DFT results

When Cl solute at the Cu Σ5(210)[001] STGB (fcc) (1.17 solute atoms per nm²) is calculated with RPBE (remark: the same calculation in r2SCAN missed its lab check), the most negative segregation energy among the sites, from the most stable site in bulk Cu (negative = attractive) is -1.03 eV.